Q: What does r2SCAN-D4/SMD//B3LYP-D4 give for the aqueous oxidation of the Si-B bond of SiH2(OH)-BH3⁻ (a cluster model of boron-doped silicon) by H2O2 with F⁻ (one-step oxidation by 1 molar preassociated etchant with 3 added explicit waters) (remark: this method missed its lab check; continuum solvation is poor at so high a charge)?
A: The Gibbs energy of activation at 25 °C taken as the largest increase from the reactants or any preceding minimum is 96.6 kJ/mol and the common logarithm of the transition-state theory (TST) rate per bond per second with 1 molar pre-associated etchant at 25 °C is -4.1.

Q: What does DD-r2SCAN give for a Mg dopant on a Zr site paired with a N dopant on an O site (MgZr–NO) in baddeleyite (ZrO2) (most favourable atomic arrangement for each defect charge) (remark: not checked against measurements)?
A: The (+2/+1) double donor level above the valence band is 2.51 eV, the pressure coefficient of the (+2/+1) transition level relative to the valence band maximum is -8 meV/GPa and the d[E_C − ε(+2/+1)]/dP is 10 meV/GPa.